First-principles data

At the HSE03 level, Hf₃Ge₂ (space group P4/mbm) (external pressure of 5 GPa) shows a mean atomic volume of 18.3 Å3/atom.